Simulation summary

Formula  Symmetry  System  Method  Remark  Result
the reaction Ta(N(CH3)2)5(NH)* + H* → Ta(N(CH3)2)4(NH)* + HN(CH3)2* on N-terminated ε-TaN(10-11)  -  -  harmonic transition-state theory on rev-vdW-DF2  this method missed its lab check on barriers  log10 k_fwd (s⁻¹ per site, unit coverages) at 200 °C -5.6; log10 k_fwd (s⁻¹ per site, unit coverages) at 300 °C -2.2; log10 k_fwd (s⁻¹ per site, unit coverages) at 400 °C 0.2; 300 °C reverse rate constant per site at unit coverages, log10(k/s⁻¹) -20.4
quartz (silicon dioxide)  P3221  (Zr_Si–O_i) defect complex, charge -1, spin 1/2, about C1 symmetry, nucleus: O with 2 Si at 1.59 to 1.62 Å, 2.57 Å from the atom with the most spin  PBEsol on HSE06 geometries  -  isotropic hyperfine interaction with the oxygen-17 nucleus -15.9 MHz; uniaxial hyperfine constant b of the oxygen-17 nucleus (A∥ = a + 2b) -3.88 MHz; oxygen-17 quadrupole coupling constant (QCC) -5.25 MHz; spin-up minus spin-down electron count in the atom's Voronoi cell 0.024 electrons
a-InZnO (In:Zn = 1:2)  -  In atom (bonded to 5 O; to 6 O without the defect; 2.57 Å from the defect) at an O vacancy (charge +2; the missing O was bonded to 1 In and 3 Zn; nearest metals Zn at 2.1 Å, Zn at 2.3 Å, In at 2.6 Å, Zn at 2.9 Å and Zn at 2.9 Å)  DFT (r2SCAN)  not checked against measurements; a learned potential made the glass; without the cell's charged background, about 0.2 eV higher per unit of positive charge; with the core hole its sign may differ  initial-state In 1s binding energy relative to the average for indium in the defect-free film 0.45 eV; initial-state In 1s core-level shift (CLS) from the same atom's binding energy in the pristine structure 0.17 eV
sphalerite-type GaN with Zn and Sn occupying 25% and 25% of the cation sublattice, respectively  -  fully relaxed Ga24Zn12Sn12N48 supercell, one special quasi-random structure  r2SCAN+rVV10  not checked against measurements  cell length a 4.623 angstrom
aqueous conversion of [Hf(C3H6NO3)(OH)3(H2O)] (distorted octahedral, singlet, ligand bound by 1 alcohol O and 1 carboxyl O, protonated at amine N) to [Hf(C3H5NO3)(OH)2(H2O)2] (capped octahedral, singlet, ligand bound by 1 alcohol O, 1 amine N and 1 carboxyl O)  -  balanced by liquid water; ligand, in any protonation state: L-serinate  LC-ωPBE-D3(BJ)/SMD//B3LYP-D4 with no outer waters  not checked against measurements  standard Gibbs free energy change at 25 °C -4.6 kJ mol⁻¹
interstitial H near the interface of HfO2 on Ge(001)  -  3.9 Å into the Ge from interface 1, the upper (001) face of Ge against HfO2, bonded to 1 Ge at charge +1, bonded to 1 Ge at charge -1  hybrid DFT (HSE06)  one site in one model; a metastable level; its depth differs with its charge; this method missed its lab check; includes rebonding  mass-weighted distortion ΔQ (0/-1) 19.8 amu^½ Å
an O vacancy with added N near the interface of Al2O3 on Ge(001)  -  0.4 Å into the amorphous Al2O3 from interface 1, the upper (001) face of Ge against Al2O3  DFT (r2SCAN)  one site in one model; not checked against measurements  E(products) − E(reactants) for passivation by atom exchange with molecular N2, with εF at germanium midgap -0.45 eV; energy change on passivation by NH3, giving off 3/2 H2, with the Fermi level at the centre of the germanium band gap (negative if energy is released) 0.54 eV
amorphous oxide with a metal composition of In:Ga:Zn = 1:4:1  -  O atom (neighbours Ga at 1.84 Å (which has 4 O), Ga at 1.87 Å (4 O), Ga at 2.13 Å (6 O)), defect-free quenched configuration #8, spectral broadening 1 eV, measured ZnO peak used as the energy calibration standard  r2SCAN with a full core hole  such values missed their lab check; a learned potential made the glass  O K-edge XANES onset energy at σ = 0.25 Mb 532.32 eV; spectral centroid Ec of the oxygen K-edge absorption in the range 528 to 548 eV 538.70 eV; X-ray absorption peak energy Ep (O K edge, 1st of 4 peaks) 534.2 eV; O K-edge absorption peak energy (2nd of 4 peaks) 536.9 eV; position of the 3rd of 4 oxygen K-edge X-ray absorption peaks 541.2 eV; E_peak (O K-edge XAS, peak 4 of 4) 544.9 eV
gaseous BMe2(NC4H8)  -  name: dimethyl(pyrrolidino)borane  ωB97M-V//ωB97X-D3(BJ)  not checked against measurements  IE_ad 8.17 eV
amorphous oxide with a metal composition of In:Ga:Zn = 2:1:3  -  O atom (bonded to 4 Zn; 2.51 Å from the defect) at interstitial H (charge +1; as a hydroxyl; nearest metals In at 2.5 Å, Zn at 2.6 Å, In at 2.6 Å, Zn at 2.7 Å and Zn at 2.8 Å)  HSE06 on r2SCAN geometries  such values missed their lab check; a learned potential made the glass  ¹⁷O quadrupolar coupling constant C_Q -2.28 MHz
Si0.5Ge0.5(100)-(2×1) with the dangling bond of every dimer atom saturated by one H  -  Cl atom (in BCl2; bonded to B; one of 2 alike) of the adsorbed product of the step Si-H* + BCl3 → Si-BCl2* + HCl, areal coverage of 0.82 per square nanometer  r2SCAN on r2SCAN+rVV10 geometries  one random arrangement of the alloy; the product may have lower forms  Bader atomic charge q(Cl) in the electronic ground state -0.71 e; final-state Bader charge of Cl, including the core-hole charge 0.00 e; adsorbate Bader electron gain in the core-hole state (overstates charge transfer) 0.40
extra Mn atom in organosilicate glass (SiCOH) with CH2 as a quarter of its bridges  -  net charge 0, mean of the cells  DFT (r2SCAN)  the glass is a bond-switching model  Bader charge on the manganese (Mn) atom before migration 1.21 e; total magnetization at the starting point of the migration path 5 μ_B; Mn nearest-neighbor distance before migration 1.68 angstrom; distortion energy of the amorphous matrix in the initial state of migration 4.92 eV
InGaZnO4  P2/m  Li on Zn's site next to Sn on Ga's site, Ga and Zn ordered in rows, charge +1, spin 1/2, about C1 symmetry, nucleus: Zn with 4 O at 1.92 to 1.97 Å, 2.57 Å from the atom with the most spin  DD-PBE0 on HSE06 geometries  -  zinc-67 nuclear quadrupole coupling constant (NQCC) -8.22 MHz; spin-up minus spin-down electron count in the atom's Voronoi cell 0.007 electrons
isolated Mg atom adsorbed at the B-type ledge of Ti(0001) (triangular microfacet geometry)  -  -  RPBE  the same calculation in r2SCAN+rVV10 missed its lab check on metal adatoms  energy change on adsorbing a free atom at the step's foot (negative if bound) -1.773 eV
amorphous In-Ga-Zn oxide (In:Ga:Zn = 2:3:1)  -  Ga atom (bonded to 6 O; to 5 O without the defect; 3.89 Å from the defect) at an O vacancy holding one H (charge -1; as H on metal; the missing O was bonded to 2 In and 2 Ga; nearest metals Ga at 1.8 Å, In at 2.4 Å, Ga at 2.5 Å, In at 3.1 Å and In at 3.3 Å)  DFT (r2SCAN)  such values missed their lab check; a learned potential made the glass; it may ionize in a larger cell; metals trap two of the electrons, and in HSE06 such forms are almost never as stable as charge +1  ⁷¹Ga quadrupolar coupling constant C_Q 10.7 MHz; quadrupolar asymmetry parameter ηQ 0.27
Gd:HfO2 in the antipolar Pbca phase, 6.25 cation% Gd, with compensating V_O on 1.56% of O sites  -  epitaxial constraint: polar phase (111), biaxial strain -2%, orientation of lowest energy for this phase, 1 SQS, Hf30Gd2O63  r2SCAN+rVV10  -  effective coordination number of Gd 6.8; mean interatomic distance from Gd to its bonded neighbors 2.297 angstrom; effective coordination number of Hf 6.6; mean interatomic distance from Hf to its bonded neighbors 2.114 angstrom; effective coordination number of O 3.4; mean interatomic distance from O to its bonded neighbors 2.119 angstrom
reaction of In(CH3)3 with PH3 to form In(CH3)2(PH2) and CH4 in the gas phase  -  -  transition-state theory with Eckart tunneling on r2SCAN-D4//ωB97X-D3(BJ)  the same calculation in ωB97M-V missed its lab check on rates  base-10 logarithm of the limiting high-pressure rate constant k∞ in cm³ molecule⁻¹ s⁻¹ at 100 °C -25.5; base-10 logarithm of the limiting high-pressure rate constant k∞ in cm³ molecule⁻¹ s⁻¹ at 200 °C -23.1; base-10 logarithm of the limiting high-pressure rate constant k∞ in cm³ molecule⁻¹ s⁻¹ at 300 °C -21.4; base-10 logarithm of the limiting high-pressure rate constant k∞ in cm³ molecule⁻¹ s⁻¹ at 400 °C -20.2
reaction MoH2Cp2* + O* → MoH2(cyclo[CCHCHCHCH])(Cp)* + OH* on Mo(111)  -  -  rev-vdW-DF2  this method missed its lab check; an adsorbate's ring lies on the surface, and has nearly left its metal; further bonds break past the saddle  ETS − EIS, with the reactants adsorbed separately as the initial state 1.28 eV
(V_N + O) near the interface of Al0.25Ga0.75N(0001) with overlying Al2O3  -  d = 1.5 Å into Al0.25Ga0.75N, interface 1: Ga-polar Al0.25Ga0.75N(0001)/Al2O3  HISS  one site in one model; not checked against measurements  detachment energy of oxygen as a free atom, with the charge state staying at 0 7.50 eV; detachment energy of oxygen as a free atom, with the charge state staying at -1 7.34 eV; oxygen binding energy referenced to the isolated atom in the n-type limit (Fermi energy at the CBM of Al0.25Ga0.75N, positive if favorable) 7.34 eV
gas-phase dissociation NbCl4(NHtBu) → NbCl4 + NHtBu  -  -  PBE0-D3(BJ)//ωB97X-D3(BJ)  not checked against measurements  bond dissociation energy at 0 K 2.60 eV
monoclinic ZrO2  P21/c  Ba on Zr's site, net spin 1 μB at charge -1 and 0 μB at charge -2  hybrid DFT (HSE06)  one charge is never the lowest (negative U); such values missed their lab check  reorganization energy in charge state -1, from the optimized geometry of charge state -2 1.23 eV; Huang–Rhys S of the final charge state -1 after a vertical transition at the geometry of charge state -2 41; effective phonon frequency ħΩ for charge state -1 in the -1/-2 configuration coordinate diagram 25 meV; reorganization energy in charge state -2, from the optimized geometry of charge state -1 1.62 eV; Huang–Rhys S of the final charge state -2 after a vertical transition at the geometry of charge state -1 55; effective phonon frequency ħΩ for charge state -2 in the -1/-2 configuration coordinate diagram 26 meV
SiH3N(CH3)2 adsorbed on Ni/Si-terminated NiSi(111) precovered with 6.9 Cl per nm²  -  1.16 nm² cell  RPBE//rev-vdW-DF2  the same calculation in rev-vdW-DF2 missed its lab check on clean surfaces  adsorption energy ΔE_ads (exothermic negative) 0.35 eV
RuH(PF3)(a) → RuH(a) + PF3(a), RuAl(110), Al/Ru termination  -  -  harmonic transition-state theory on optB88-vdW//rev-vdW-DF2  the same calculation in rev-vdW-DF2 missed its lab check on barriers; a ligand is bound by another atom than usual; the saddle has no imaginary mode on a rigid slab  log10(kf/s⁻¹) at 200 °C 11.5; log10(kf/s⁻¹) at 300 °C 11.7; log10(kf/s⁻¹) at 400 °C 11.9
fluorinated monoclinic ZrO2(-111), with 18.0 F per nm²  -  reaction Zr* + 4 F* + HI(g) → Zr vacancy + ZrF3I(g) + HF(g) at a top Zr atom (originally bonded to 6 F; already out on the surface, 6.4 Å from its lattice site), in a rebuilt form of the surface, 1.33 nm² cell  RPBE//r2SCAN+rVV10  r2SCAN+rVV10 missed its lab check on which materials etch; the surface has many rebuilt forms, and lower ones may exist; the surface is metastable, as it has a lower form  total reaction energy per atom removed 1.26 eV